DFT results

Sn3GeO5 (P21), Ge-site Bi; the study of a defect (r2SCAN, against HSE06's band edges, with one trapped carrier's self-interaction removed); defect's formation energy in mid-gap, under the growth that favours it 1.34 eV
Ga2MoO6 (P42/mnm); G0W0@r2SCAN, before the exciton; calculated band gap by G0W0, before the exciton 2.04 eV
DyCu2Ge2 (I4/mmm); DFT (PBEsol); bulk modulus 116 GPa
filled skutterudite CaRu4As12(110) surface; r2SCAN meta-GGA; surface energy 1.13 J/m²
Th3AsN3 (R3m); HSE06 hybrid DFT; calculated band gap 1.55 eV
MgPd7Si2 (I4/mmm); r2SCAN meta-GGA; bulk modulus 161 GPa
Zr7TaO16 (P1); r2SCAN meta-GGA; volume 11.3 Å³ per atom
rorisite (CaClF) (P4/nmm); r2SCAN meta-GGA; shear modulus 30 GPa; Young's modulus 75 GPa